[r²SCAN, with independent particles] SnHgCu2Se2S2 [C2]: film's extinction coefficient k at 365 nm = 0.97, film's refractive index n at 365 nm = 3.02